First-principles data

| Formula | Symmetry | System | Functional | Remark | Result |
|---|---|---|---|---|---|
| ordered Hg0.25Zn0.75Se | Pmn21 | silver substitutional on mercury, substituted fraction x = 1/4 | LDA | - | theoretical widest gap near the Fermi level 0.479 eV; theoretical gap between filled and empty levels 0.000 eV |
| YCuSi | P4/nmm | neutral missing copper atom, supercell size: 24 atoms, reference: pure elements | PBEsol | - | formation energy 1.2 eV |
| Ca2MgPt4Al3 | P-4m2 | lead substitutional on magnesium, substituted fraction x = 1/4 | r²SCAN | - | substitution energy 1.3 eV |
| Zr4Co7Ge6 | Im-3m | - | v2-sregTM | - | density of states within about 0.4 eV of the Fermi level 0.571 states/eV per atom |
| BeHgS2 | I-42d | Ag substituting for Be, 1 in 8 | r²SCAN | - | substitution energy 3.2 eV |
| 2H-TaS2 | P63/mmc | - | revTPSS | - | density of states within about 0.4 eV of the Fermi level 0.625 states/eV per atom |
| SnGe5Si8 | Cm | neutral Ge vacancy (next to 4 Si), 42-atom cell | HSE06 | - | theoretical gap between filled and empty levels 0.000 eV |
| Y2Pt2In3 | C2/m | - | r²SCAN | - | volume 22 Å³ per atom |
| Ta2Mn3Si | P63/mmc | (10-10)-oriented surface, 12.5 Å thin film | r²SCAN | doubtful | surface energy 2.8 J/m² |
| D019 Fe3Sn | - | indium substitutional on iron, substituted fraction x = 1/18 | SCAN+rVV10 | - | density of states within about 0.4 eV of the Fermi level 0.553 states/eV per atom; spin polarisation near the Fermi level -37.65 %; net spin moment of the cell 45.7 μB; largest spin moment on one atom 2.780 μB |
| L12 Au3Cu | - | iron substitutional on copper, substituted fraction x = 1/8 | PBEsol | - | substitution energy 0.9 eV |
| HfSiO4 | I41/amd | (110) surface, 7.0 Å film | PBEsol | - | ionization energy 7.9 eV |
| Ni5As | C2/m | (110)-oriented surface, 4.1 Å thin film | PBEsol+DMFT | - | largest lasting moment of a d shell in the paramagnet 0.365 μB; largest instantaneous moment of a d shell 1.033 μB; mass enhancement of the quasiparticles 2.380 |
| Ti3NSe | Cmcm | - | LDA | - | density of states within about 0.4 eV of the Fermi level 0.643 states/eV per atom |
| inverse Heusler Fe2CoSi | F-43m | (110)-oriented surface, 7.8 Å thin film | r²SCAN | - | theoretical band gap 0.0 eV |
| RbCaBrI2 | P21/m | (010)-oriented surface, 9.2 Å thin film | PBEsol | - | ionization energy 5.8 eV |
| TiSi7C8 | Cm | phosphorus substitutional on carbon (site 6 of 8), substituted fraction x = 1/16 | AM05 | doubtful: the moment doesn't fit the electron count, so bands are partly filled on this k-mesh | net spin moment of the cell 0.834 μB; largest spin moment on one atom 0.314 μB |
| CsRhSe2 | P-3m1 | - | vdW-DF2 | - | volume 29 Å³ per atom |
| Cs3Bi2Br9 | P-3m1 | tellurium substitutional on bromine (next to 2 Bi), substituted fraction x = 1/18 | PBEsol | - | net spin moment of the cell 1 μB; largest spin moment on one atom 0.413 μB |
| CaAu2In2 | I4/mmm | (100)-oriented surface, 8.6 Å thin film | HISS | doubtful: it includes the strain energy of another functional's geometry | surface energy 0.8 J/m² |
| Ba7SrGe4As8 | P1 | - | PBEsol | - | volume 30 Å³ per atom |
| Ir3NiSi2 | Pmc21 | gallium substitutional on silicon (next to 9 Ir and 1 Ni), substituted fraction x = 1/8 | PBEsol | - | density of states within about 0.4 eV of the Fermi level 0.588 states/eV per atom |
| VW2GeSi5 | Fmm2 | - | r²SCAN | - | volume 13 Å³ per atom |
| MoSi7C8 | I-4m2 | gallium substitutional on silicon (site 2 of 2), substituted fraction x = 1/14 | r²SCAN+D3(BJ)-ATM | - | substitution energy 0.9 eV |